Within ωB97M-V/SMD//B3LYP-D4, the cleavage of the Ga–P bond by H$_3$PO$_4$ in water for the Ga(OH)$_2$(H$_2$O)-PH$_2$ cluster model of GaP (1 extra explicit water, etchant concentration 1 mol dm⁻³, route on which the metal binds the new group first) (remark: this method missed its lab check; the metal has fewer neighbors than in many solids, so may react far more easily than its film; the metal may hold too few waters; ωB97M-V's barriers on metals are below measured ones) is found to have a Gibbs free energy barrier at 25 °C (largest rise from the reactants or any preceding minimum) of 63.5 kJ/mol and a lg(k/s⁻¹) per bond from Eyring theory at 25 °C and c(etchant) = 1 mol/L of 1.7.

Cleavage on the (10-10) plane of Hf (P63/mmc) (cut between atomic planes 1.84 Å apart) was studied in r2SCAN meta-GGA, where its broken-bond density equals 37.3 per nm² and its longitudinal elastic constant normal to the plane equals 198 GPa.

the reaction Ni(CH2CHCH2)(Cp)* → Ni(cyclo[CCHCHCHCH])(CH2CHCH2)* + H* on Al-terminated NiAl(100) was studied in rev-vdW-DF2 (remark: this method puts whole depositions too far uphill; an adsorbate's ring lies on the surface, and has nearly left its metal), where its energy change of the surface reaction, each species adsorbed on its own equals -0.53 eV.

Within r2SCAN meta-GGA, TiN(001)/m-ZrO$_2$(010)/TiN(001) stack with 5.5 excess O nm⁻² and an interstitial F (2.4 Å deep in the electrode from interface 1, areal density 9.2×10¹³ cm⁻²) (remark: one site in one model; the defect moves or rebonds away from this site; not checked against measurements) is found to have an E$_{form}$ (E$_F$ = electrode Fermi level, μ referenced to molecular F$_2$) of -0.32 eV.

Within r2SCAN meta-GGA, RuSi (Pm-3m) (in shear on (110) along [001], other stresses relaxed) (remark: past the first instability in r2SCAN) is found to have a true shear stress at a shear strain of 14% of 12.8 GPa, a true shear stress at a shear strain of 17.5% of 15.1 GPa, a true shear stress at a shear strain of 21% of 16.4 GPa, a true shear stress at a shear strain of 24.5% of 17.0 GPa, a true shear stress at a shear strain of 28% of 17.1 GPa and a true shear stress at a shear strain of 31.5% of 17.0 GPa.

ML PtS$_2$ atop polar ML CuGaP$_2$Se$_6$ (PtS$_2$(√3×√3)/polar layer(1×1), interlayer twist 30°, polar layer strained to commensurability, its Cu side at the interface, its dipole toward the interface) was studied in rev-vdW-DF2 with spin-orbit coupling (remark: not checked against measurements; the polarity is only the starting one, as the polar layer doesn't keep both), where its theoretical electronic band gap equals 0.60 eV.

Within LAK on r2SCAN geometries, an O atom (bonded to 2 In and 2 Zn; 2.74 Å from the defect) at interstitial H (charge -1; as H on metal; nearest metals In at 1.8 Å, In at 2.1 Å, Zn at 2.2 Å, Zn at 2.4 Å and Zn at 3.2 Å) in amorphous In-Ga-Zn oxide (In:Ga:Zn = 1:1:4) (remark: such values missed their lab check; a learned potential made the glass; usually not the lowest form at this charge; the sign means little, as η is near 1) is found to have a ¹⁷O quadrupole coupling constant (C_Q) of -1.30 MHz.

The recoil ejection of RuO from the surface of initially bare Ru(0001), then modified (added O: 1.3 per nm²) (kick along the outward normal to the group RuO as a whole with ligands that it shared with its neighbours, which has 9 Ru-Ru and 2 O-Ru bonds to the surface and whose Ru lies 1.09 Å below the highest atom, 0.76 nm² cell at 0 K, one trajectory after a recoil of 10.3 eV) was studied in r2SCAN molecular dynamics, where its ejection angle from the surface normal as the Ru clears the surface equals 17 °, its kinetic energy of Ru parallel to the surface at the moment of escape equals 0.07 eV, its instantaneous kinetic energy of the substrate atoms as the Ru breaks clear equals 0.47 eV and its max atomic displacement (slab atoms, at the time of Ru escape) equals 0.61 Å.

Y at the coincidence interface of Mo(110) with TiN(001) (one solute atom per 0.84 nm², matched at 12:10 surface cells, rotated by 26.2°, TiN strained by -1.9% and -4.1%) was studied in r2SCAN meta-GGA (remark: not checked against measurements; an idealized interface, with no sites tried inside the TiN; the fracture surfaces are metastable), where its surface segregation energy, substitutional solute in bulk Mo to the Mo fracture surface, negative if bound equals -3.38 eV.

Within HSE06 hybrid DFT, an O vacancy near the o-HfO$_2$(100)/a-SiO$_2$ interface (5.7 Å from interface 2 on the orthorhombic HfO$_2$ side, site coordinated by 3 Hf) (remark: one site in one model; a nearby site is lower; a lower state of another sort isn't counted; this method missed its lab check) is found to have an effective electron correlation energy, U_eff, of the defect in charge state +1 of 0.40 eV.

interstitial Rh in a-SiOₓ with stoichiometry parameter x = 1.5 (q = +1 e, averaged over the simulation cells) was studied in r2SCAN meta-GGA (remark: not checked against measurements; the glass is a bond-switching model; charge or spin leaves the guest in some cells; an electronic state is unsure; a lower path may be missing), where its energy barrier to migrate 10 Å from the most stable site equals 3.19 eV.

Within HSE06 hybrid DFT, Au$_\text{Si}$-F$_\text{i}$ in diamond cubic Si (lowest-energy structure taken separately for each charge) (remark: the spin is unsure; it may have changed its form) is found to have a (0/-1) transition level above the valence band maximum under -2% biaxial (001) in-plane strain, for the lowest-energy orientation of 0.789 eV and a (0/-1) transition level above the valence band maximum under +2% biaxial (001) in-plane strain, for the lowest-energy orientation of 0.765 eV.

A C atom (in C3H9Si; bonded to 3 H and Si; one of 3 alike) of the adsorbed product of the step SiMe3(NMe2) → SiMe3* + NMe2* on bare anatase TiO2(101) (coverage 0.86 per nm²) was studied in HSE06 ΔSCF on r2SCAN+rVV10 geometries (remark: not checked against measurements; the product may have lower forms), where its XPS chemical shift of C 1s with respect to C bonded to 3 H and one Si in gaseous (dimethylamino)trimethylsilane equals -0.07 eV.

Within B3LYP-D4/C-PCM, the second transition state in the aqueous cleavage of the Si-N bond of Si(NH2)2-NH in the ring Si(NH2)2NH(SiH2NH)3 (a cluster model of silicon nitride) by water (helped by H3PO4) (3 further explicit waters, etchant at 1 mol/L, associative path; at this point: 2 H transfers) is found to have a Si–N(leaving group) distance of 1.748 Å and an imaginary frequency (absolute value) of 633 1/cm.

An O atom (bonded to 3 Ga; 3.09 Å from the defect) (the lower in shift of 2 such) at interstitial H (charge -1; as a hydroxyl; nearest metals Ga at 2.4 Å, Ga at 2.5 Å, Ga at 2.7 Å, Ga at 2.9 Å and Ga at 3.2 Å) in am-Ga$_2$O$_3$ was studied in r2SCAN meta-GGA (remark: not checked against measurements; a learned potential made the glass; metals trap two of the electrons; includes a lasting rearrangement of the glass; without the cell's charged background, about 0.2 eV higher per unit of positive charge; with the core hole its sign may differ), where its initial-state oxygen 1s core-electron binding energy minus its mean value in the film without defects equals -0.63 eV and its O 1s binding energy shift without final-state effects, relative to the same atom in the absence of the defect equals -0.24 eV.

the reaction iPr-amd* → CH3CH(CH3)NC(CH3)N* + CH3CHCH3* on Al/Cu-terminated θ-CuAl2(101) (iPr-amd: N,N'-diisopropylacetamidinate) was studied in harmonic transition-state theory on rev-vdW-DF2 (remark: this method missed its lab check on barriers), where its log10(k$_1$/s⁻¹), forward step, T = 200 °C equals -2.8, its log10(k$_1$/s⁻¹), forward step, T = 300 °C equals 0.2, its log10(k$_1$/s⁻¹), forward step, T = 400 °C equals 2.2 and its log10(k$_{rev}$/s⁻¹) at 300 °C, per site at unit coverages equals -5.2.

MoO$_2$Cl$_2$(ads) → MoOCl$_2$(ads) + O(ads) on Mo(321) at a Cl precoverage of 7.2 nm⁻² (1.11 nm² surface supercell) was studied in r2SCAN+rVV10//rev-vdW-DF2 (remark: the same calculation in rev-vdW-DF2 missed its lab check on clean surfaces' barriers; the layer rearranges into a higher form than its reference, and a lower one may exist), where its reaction barrier measured from the adsorbed reactant equals 0.49 eV, its E$_{TS}$ relative to the gas-phase reactant equals -3.43 eV and its transition-state energy relative to that on the clean surface, both referenced to the gas phase equals 3.13 eV.

Within r2SCAN with a full core hole, an O atom (neighbours Zn at 1.88 Å (which has 4 O), In at 2.09 Å (5 O), In at 2.13 Å (6 O); 3.49 Å from the defect) at an O vacancy (charge +2; the missing O was bonded to 3 In; nearest metals In at 2.1 Å, In at 2.5 Å, In at 2.8 Å, Zn at 3.0 Å and Zn at 3.3 Å) in amorphous InZnO_x (In/Zn = 2/1) (spectral broadening 1 eV, measured ZnO peak used as the energy calibration standard) (remark: such values missed their lab check; a learned potential made the glass; includes a lasting rearrangement of the glass) is found to have a leading-edge position of the O K-edge XAS at σ$_{abs}$ = 0.25 Mb of 531.26 eV, an O K-edge XAS intensity-weighted average energy (IWAE, 528–548 eV) of 538.35 eV, a 1st peak energy in O K-XANES (of 4 peaks) of 533.3 eV, a position of the 2nd of 4 oxygen K-edge absorption peaks of 536.6 eV, an energy of the 3rd of 4 peaks in the O K-edge XAS spectrum of 540.7 eV and an oxygen K-edge absorption peak energy (4th of 4 peaks) of 545.5 eV.

A Si atom (bonded to 3 Cl and Si) of intact adsorbed Si2Cl6 on ZrO$_2$(-111) (monoclinic, clean surface) (coverage = 0.75/nm2) was studied in PBEsol ΔSCF on r2SCAN+rVV10 geometries (remark: its lab check passed, but had no case like this; at best metastable, as a reacted form is lower), where its Si 2p3/2 binding energy (referenced to the vacuum level of the adsorbate-free surface, calibrated to one measured line) equals 107.38 eV.

Within r2SCAN ΔSCF, a Ga atom (with a share of the trapped electrons; neighbours O at 1.92, 1.94 and 2.01 Å; nearest metal Zn at 2.49 Å; 1.58 Å from the defect) at an O vacancy (charge 0; the missing O was bonded to 2 In, 1 Ga and 1 Zn; nearest metals Zn at 1.5 Å, Ga at 1.6 Å, In at 2.7 Å, In at 2.7 Å and Zn at 3.2 Å) in amorphous In-Ga-Zn-O (In:Ga:Zn = 2:1:2) (remark: not checked against measurements; a learned potential made the glass) is found to have a ΔBE(Ga 2p) relative to the Ga mean in the defect-free film of -0.27 eV.

The band of the C-C stretch of CH bonded to two C and Zr (mixed with the bend of CH bonded to two C and Zr; the higher in wavenumber of 2 such; 2 modes per cell) at the reacting site after the step O-SiMe3* + ZrCp(NMe2)3 → O-Zr(C5H5)(NMe2)2* + SiMe3(NMe2) (earlier: SiMe3(NMe2) binds at O-H and loses NMe2 as HNMe2) on (101) surface of α-cristobalite SiO$_2$ with 4.9 Q³ silanols/nm² (1.6 nm² supercell) was studied in rev-vdW-DF2 (remark: the product may have lower forms), where its average length of the stretching bonds equals 1.421 Å.

the aqueous cleavage of the B-N bond of B(NH$_2$)$_2$-NHB(NH$_2$)$_2$ (a cluster model of boron nitride) by water, assisted by H$_3$PO$_4$ (3 additional explicit water molecules, 1 M etchant, associative mechanism) was studied in LC-ωPBE-D3(BJ)/SMD//B3LYP-D4 (remark: this method missed its lab check; probably overstates the barrier, as another protonated group would leave first), where its Gibbs free energy barrier at 25 °C (largest rise from the reactants or any preceding minimum) equals 63.0 kJ/mol and its lg(k/s⁻¹) per bond from Eyring theory at 25 °C and c(etchant) = 1 mol/L equals 1.8.

Within PBE0-D3(BJ)//ωB97X-D3(BJ), the product complex of the gas-phase ligand exchange SiF4 + Al(N(CH3)2)3 → SiF3N(CH3)2 + Al(N(CH3)2)2F (spin multiplicity 1) (remark: not checked against measurements) is found to have a ΔH_298 with respect to the isolated reactants of -150.3 kJ/mol.

an initially bare amorphous Al$_2$O$_3$ slab with 5.4 O/nm² removed and 2 F added in place of each (surface unit cell of 1.11 nm²) was studied in r2SCAN+rVV10 (remark: a rebuilt layer, which a real surface needn't reach; from a provisional projection; one patch of a glass that a learned potential made; the slab may be too thin), where its initial-state average ICOHP of the back bonds to O left unbroken, for surface Al that gains 1 added F neighbours equals -5.49 eV and its avg. ICOHP (Al–O back bonds, intact), after modification, surface Al bound to 1 added F equals -5.76 eV.